{"formula": "reaction Ir(acac)(CO)2* + O* → Ir(CH3C(O)CC(CH3)O)(CO)2* + OH* on Ir(111) precovered with 5.0 O per nm²", "case": "1.61 nm² cell, acac: acetylacetonate", "xc": "rev-vdW-DF2", "C-H separation at the saddle point for the dissociating bond [Å]": 1.51, "H-O bond length in the transition state (forming bond) [Å]": 1.16, "TS imaginary mode frequency with a frozen slab (absolute value) [cm⁻¹]": 1052, "transition-state net Bader charge of the adsorbate [e]": -0.70, "ZPE difference between transition state and initial state [eV]": -0.19}
{"formula": "dissociation of adsorbed AlF into adsorbed Al and F on Ru(0001)", "xc": "RPBE//rev-vdW-DF2", "E_a from the adsorbed reactant [eV]": 2.05, "E_TS relative to the gas-phase reactant [eV]": -0.49}
{"formula": "anatase TiO2:Y,F (1 Y replacing Ti, 1 F replacing O, 16-formula-unit cell)", "case": "lowest arrangement found, stress-free, space group Pm", "xc": "r2SCAN+rVV10", "remark": "not checked against measurements", "average bond length d_av of Ti [Å]": 1.942, "effective co-ordination number of titanium": 5.8, "average bond length d_av of Y [Å]": 2.194, "effective co-ordination number of yttrium": 5.8}
{"formula": "amorphous In-Ga-Zn-O (In:Ga:Zn = 1:3:2)", "case": "Zn atom (bonded to 4 O; 3.05 Å from the defect) at interstitial H (charge -1; as H on metal; nearest metals Zn at 1.8 Å, In at 1.8 Å, Ga at 2.6 Å, Zn at 2.9 Å and Zn at 3.0 Å)", "xc": "r2SCAN meta-GGA", "remark": "not checked against measurements; a learned potential made the glass; usually not the lowest form at this charge; without the cell's charged background, about 0.2 eV higher per unit of positive charge; with the core hole its sign may differ", "initial-state Zn 1s binding energy relative to the average for zinc in the defect-free film [eV]": 0.16, "initial-state zinc 1s core-electron binding energy minus that of the same atom without the defect [eV]": 0.00}
{"formula": "amorphous In-Ga-Zn-O (In:Ga:Zn = 3:1:2)", "case": "In atom (neighbours O at 2.06, 2.12, 2.16 and 2.18 Å; H at 1.87 Å; nearest metal Zn at 3.08 Å; 1.87 Å from the defect) at an O vacancy holding one H (charge +1; as H on metal; the missing O was bonded to 3 In; nearest metals In at 2.1 Å, In at 2.2 Å, In at 2.6 Å, Zn at 3.3 Å and Zn at 3.5 Å)", "xc": "HSE06 ΔSCF on r2SCAN geometries", "remark": "not checked against measurements; a learned potential made the glass; without the cell's charged background, about 0.2 eV higher per unit of positive charge", "core-electron binding energy shift ΔCEBE of In 3d from the In mean in the defect-free film [eV]": -0.07}
{"formula": "diffusion of subsurface N toward the Mo(110) surface", "case": "1.8 N atoms/nm², from its most stable site 2.15 to 4.3 Å deep to that up to 2.15 Å deep", "xc": "BEEF-vdW + harmonic transition-state theory on rescaled rev-vdW-DF2 geometries and vibrations", "log₁₀(k/s⁻¹) at 200 °C": 1.6, "log₁₀(k/s⁻¹) at 300 °C": 3.6, "log₁₀(k/s⁻¹) at 400 °C": 5.0}
{"formula": "amorphous In-Ga-Zn-O (In:Ga:Zn = 1:2:1)", "case": "O atom (of a hydroxyl; neighbours Ga at 1.92 Å (which has 5 O), Zn at 2.07 Å (5 O); H at 0.971 Å; 0.97 Å from the defect) at interstitial H (charge -1; as a hydroxyl; nearest metals Ga at 2.4 Å, Zn at 2.5 Å, Zn at 2.5 Å, In at 2.6 Å and Ga at 2.8 Å)", "xc": "LAK on r2SCAN geometries", "remark": "such values missed their lab check; a learned potential made the glass; metals trap two of the electrons, and in HSE06 such forms are almost never as stable as charge +1; the sign means little, as η is near 1", "¹⁷O C_Q [MHz]": 6.85, "η_Q": 0.91}
{"formula": "cubic diamond (carbon)", "case": "molybdenum substitutional (MoC)", "xc": "HSE06 hybrid DFT", "remark": "less sure for a partly filled d or f shell; the host's gap may be too narrow", "transition level ε(+/0) measured from the VBM [eV]": 0.76, "transition level ε(+/0) measured down from the CBM [eV]": 4.54}
{"formula": "I4/mmm Pt2Si(112) with one adsorbed O atom per cell", "case": "137 Å² surface cell", "xc": "PBEsol with spin–orbit coupling + Boltzmann transport", "remark": "the same calculation in r2SCAN missed its lab check on pure metals", "drift-momentum loss fraction 1 − p on electron scattering (specular = 0)": 0.833, "thickness-normalized surface resistivity contribution, Δρ·t per surface, thick film, current-direction average [μΩ cm nm]": 25.93, "surface-scattering contribution to the resistivity–thickness product per surface, thick-film limit, current along [11-1] [μΩ cm nm]": 21.63, "surface-scattering contribution to the resistivity–thickness product per surface, thick-film limit, current along [1-10] [μΩ cm nm]": 30.24, "diffuse scattering cross section per defect [Å²]": 2.7, "Δ(ρt)/n_d with n_d in nm⁻² (clean surface as reference) [μΩ cm nm]": 0.83}
{"formula": "nitrogen substituting for oxygen in amorphous gallium zinc oxide with Ga:Zn = 5:1", "case": "at an O site originally bonded to Ga at 1.83 Å, Ga at 1.86 Å, Ga at 1.93 Å", "xc": "r2SCAN meta-GGA", "remark": "a learned potential made the glass; not checked against measurements, and a related check on crystals missed; one site in one model; includes a lasting rearrangement of the glass", "incorporation energy of ½N2 into the O vacancy (initial charge 0, final charge -1, Fermi energy at the CBM, negative if exothermic) [eV]": -0.94, "incorporation energy of ½N2 into the O vacancy (initial charge +2, final charge -1, Fermi energy at the CBM, negative if exothermic) [eV]": -2.67}
{"formula": "OH-terminated amorphous HfO2 (6.7 OH nm⁻²)", "case": "reaction O-H* + SiMe3(NEt2) → O-SiMe3* + HNEt2 (SiMe3(NEt2) = (diethylamino)trimethylsilane), 1.19 nm² cell, gas at 10 Pa", "xc": "transition-state theory on HSE06-D3(BJ)//r2SCAN+rVV10", "remark": "r2SCAN+rVV10 missed its lab check on sticking probabilities; one patch of a glass that a learned potential made; the saddle covers only part of the step", "log10 of the net rate per site in s⁻¹ at 150 °C, ignoring competing reactions": -1.8, "log10 of the net rate per site in s⁻¹ at 250 °C, ignoring competing reactions": -2.3, "log10 of the net rate per site in s⁻¹ at 350 °C, ignoring competing reactions": -2.6, "log10 of the net rate per site in s⁻¹ at 450 °C, ignoring competing reactions": -2.8}
{"formula": "tetragonal (P42/nmc) phase of Hf0.5Zr0.5O2 doped with Mg on 6.25% of cation sites, with 3.12% of the O sites vacant for charge compensation", "case": "clamped to the polar phase's (111) plane at 0% biaxial strain, in its own lowest orientation, one quasi-random Hf15Zr15Mg2O62 cell", "xc": "GGA-PBEsol", "remark": "not checked against measurements; the tetragonal cell is distorted, and is tetragonal only on average", "mean electronic dielectric constant": 5.20}
{"formula": "calcium-doped Hf0.5Zr0.5O2 in the polar Pca2_1 phase, Ca on 3.12% of cation sites with compensating V_O on 1.56% of O sites", "case": "(001) film at +2% biaxial strain, one quasi-random Zr16Hf15CaO63 cell, uniform polarization reversal with oxygen crossing the cation planes, through Pbcm", "xc": "r2SCAN meta-GGA", "remark": "not checked against measurements", "polarisation switching barrier [meV per formula unit]": 171.2, "energy difference between the reversed and initial states at fixed dopant positions [meV per formula unit]": 0.8, "P_sp (half the switching charge along c) [μC/cm2]": 70.6}
{"formula": "gaseous TaCl5", "case": "10 Pa in 100 Pa of N2", "xc": "PBE0-D3(BJ)", "remark": "not checked against measurements", "log10 of the equilibrium monomer fraction at 100 °C, per formula unit": 0.0, "log10 of the equilibrium monomer fraction at 200 °C, per formula unit": 0.0, "log10 of the equilibrium monomer fraction at 300 °C, per formula unit": 0.0, "log10 of the equilibrium monomer fraction at 400 °C, per formula unit": 0.0}
{"formula": "O substituting for one Co atom at a depth of 3.0 Å in Co/Si-terminated CoSi(100)", "case": "O relaxes off the site", "xc": "BEEF-vdW on rescaled rev-vdW-DF2 geometries", "remark": "the same calculation in rev-vdW-DF2 missed its lab check on pure metals; the clean slab may be magnetic; run without spin, though it may be magnetic", "substitution energy with O referenced to gas-phase H2O minus H2 and Co to ferromagnetic bulk Co [eV]": 2.87}
{"formula": "a free-standing (100) film of 8 cation layers cut from tetragonal (P42/nmc) ZrO2", "case": "indexed on a 3.6 × 3.6 × 5.2 Å cell, with 3 × (O replaced by 2 F) on each face per 37 Å² cell", "xc": "one-shot HSE06 on r2SCAN+rVV10 orbitals and geometries", "remark": "not checked against measurements; it may have no barrier to the lower form; only metastable; the k-mesh can miss a band edge", "electron affinity (E_vac − bulk E_C), higher-E_vac face [eV]": 4.89, "electron affinity from the bulk CBM at the surface with the lower vacuum level [eV]": 4.77}
{"formula": "bare, unpassivated (110) GaAs", "case": "In atom (in C2H6In; bonded to 2 C, and to As of the surface) of reacted InMe3 (split into C2H6In (on As) and CH3 (on Ga)), coverage 0.74 per nm²", "xc": "PBEsol ΔSCF on r2SCAN+rVV10 geometries", "remark": "its lab check passed, but had no case like this; its calibration, in a metal, may not carry over; other products may be lower", "indium 3d5/2 ionisation energy referred to the adsorbate-free surface's vacuum level after calibration against a single measured line [eV]": 449.60}
{"formula": "InGaZnO4 in the amorphous phase", "case": "O atom (bonded to 3 In and 1 Zn; 2.72 Å from the defect) at an O vacancy holding two H (charge +2; as one H on metal and a hydroxyl; the missing O was bonded to 3 In and 1 Zn; nearest metals In at 2.0 Å, In at 2.3 Å, In at 2.4 Å, Zn at 2.4 Å and Zn at 3.0 Å)", "xc": "HSE06 on r2SCAN geometries", "remark": "such values missed their lab check; a learned potential made the glass", "¹⁷O C_Q [MHz]": 1.55}
{"formula": "ferroelectric lithium niobate", "sg": "R3c, rhombohedral", "case": "lithium-site lanthanum (LaLi)", "xc": "DD-RSH-CAM", "remark": "less sure for a partly filled d or f shell; the carriers may be the host's own; a charge may not be stable", "transition level ε(3+/2+) measured from the VBM [eV]": 1.67, "transition level ε(3+/2+) measured down from the CBM [eV]": 4.63}
{"formula": "chlorine substituting for oxygen in amorphous gallium zinc oxide with Ga:Zn = 1:5", "case": "at an O site originally bonded to Ga at 1.82 Å, Ga at 1.84 Å, Zn at 1.98 Å, Fermi level at the conduction band minimum, against ½Cl2 and ½O2", "xc": "HSE06 (relaxed in HSE06)", "remark": "a learned potential made the glass; not checked against measurements; one site in one model; the ion has left its site, so it's more like an interstitial near a neutral vacancy", "defect formation energy, q = -1 [eV]": 1.88}
{"formula": "amorphous Si3N4 surface with 4.3 NH2 nm⁻² and 4.3 NH nm⁻²", "case": "(cyclopentadienyl)tris(dimethylamido)hafnium adsorbed on a full inhibitor layer of CF3COOH (bound by CF3COOH + NH2* → C2O2F3* + NH3; 3.4 per nm²), less one molecule per cell,, 1.16 nm² cell, gas at 10 Pa", "xc": "transition-state theory on r2SCAN+rVV10", "remark": "not checked against measurements; one patch of a glass that a learned potential made; the slab has a lower form; with estimated vibrations", "log10 of the equilibrium fractional coverage of the molecular (non-dissociated) precursor state at 250 °C, ignoring its reactions": -6.2}
{"formula": "gas-phase ion-pair dissociation e⁻ + ZrI3 → ZrI2⁺ + I⁻ + e⁻", "xc": "ωB97M-V//ωB97X-D3(BJ)", "remark": "not checked against measurements", "0 K thermochemical threshold energy [eV]": 7.74}
{"formula": "4H-silicon carbide", "case": "oxygen interstitial defect (O(i)), 4H polytype, charge +1, spin 1/2, about Cs symmetry, nucleus: C with 4 Si at 1.86 to 1.93 Å, 3.07 Å from the atom with the most spin, mean of 2 alike", "xc": "DD-PBE0 on HSE06 geometries", "isotropic ¹³C hyperfine coupling constant [MHz]": 6.89, "anisotropic ¹³C HFC A_aniso (A∥ = A_iso + 2A_aniso) [MHz]": 1.86, "spin-up minus spin-down electron count in the atom's Voronoi cell [electrons]": 0.016}
{"formula": "gas-phase protolysis WH2Cp2 + HI → WH2CpI + CpH", "xc": "PBE0-D3(BJ)//ωB97X-D3(BJ)", "remark": "the same calculation in ωB97M-V missed its lab check on transition metals' reaction enthalpies", "ΔH_rxn at 298 K [kJ/mol]": 130.4}